Calculated properties

the gas-phase reaction Ti(NMe2)4 + HF → TiF(NMe2)3 + HNMe2 was studied in transition-state theory on PBE0-D3(BJ) (remark: not checked against measurements; the reactants first form a complex; the barrier from the reactants' complex may be much higher; at the collision or kT/h limit), where its log10 of the rate per molecule in s⁻¹ under 100 Pa of the co-reactant (200 °C) equals 6.9.